Calculated properties

B4 ZnO, pair made of Zn-site Ga and the Zn vacancy (GaZn–VZn), at the global minimum of its migration energy profile by PBEsol (remark: a rival form or path lies close; not checked against measurements) => lowest principal value of the elastic dipole (positive if it expands the crystal) (charge -1, Fermi level at the valence band top) -1.3 eV, middle principal value of the elastic dipole (positive if it expands the crystal) (charge -1, Fermi level at the valence band top) -0.8 eV, highest principal value of the elastic dipole (positive if it expands the crystal) (charge -1, Fermi level at the valence band top) -0.1 eV
amorphous oxide of In and Zn in the atomic ratio 1:1, In atom (bonded to 6 O at 2.11 to 2.31 Å), pristine structure from quench run 3 by HSE06 on r2SCAN geometries (remark: such values missed their lab check, which had only other elements; a learned potential made the glass; the sign means little, as η is near 1) => quadrupole coupling C_Q of ¹¹⁵In 176 MHz
near-interface oxygen vacancy in a-Al2O3/a-InGaZnO4, 4-coordinated site (all Al) in amorphous Al2O3, 4.3 Å away from interface 1 by HSE06 (remark: one site in one model; one charge is only metastable; includes a wider rearrangement of the stack; a lower structure may be missing; this method missed its lab check) => transition level above valence band of amorphous Al2O3 (+2/0) 3.77 eV, transition level below conduction band of amorphous Al2O3 (+2/0) 1.67 eV
gas-phase dissociative ionization e⁻ + Si(NMe2)2(OEt) → Si(NMe2)2⁺ + OEt + 2 e⁻ by r2SCAN-D4//ωB97X-D3(BJ) (remark: not checked against measurements; a structure keeps a stray imaginary mode) => thermochemical threshold energy at 0 K 10.16 eV
the gas-phase ion-pair formation e⁻ + Sn(dmamp)2 → Sn(dmamp)⁺ + dmamp⁻ + e⁻, dmamp: 1-dimethylamino-2-methyl-2-propoxo by B2GP-PLYP-D3(BJ)//ωB97X-D3(BJ) (remark: not checked against measurements) => thermochemical threshold energy at 0 K 7.40 eV
monoclinic (P21/c) HfO2 with Ce on 3.12% of the cation sites, stress-free, one quasi-random Hf31CeO64 cell by r2SCAN+rVV10 (remark: not checked against measurements) => mean optical permittivity 4.65
(010) surface of non-polar orthorhombic (Pbcn) HfO2, bare, lowest termination found by r2SCAN+rVV10 (remark: not checked against measurements) => surface energy 1.74 J/m²
*CH2OH → *HCHO + *H over Pt(111) by harmonic transition-state theory on RPBE//rev-vdW-DF2 => log10 of the forward rate constant in s⁻¹ (200 °C) 3.2, log10 of the forward rate constant in s⁻¹ (300 °C) 4.7, log10 of the forward rate constant in s⁻¹ (400 °C) 5.7, log10 of the backward rate constant in s⁻¹ (300 °C, per site at unit coverages) 10.4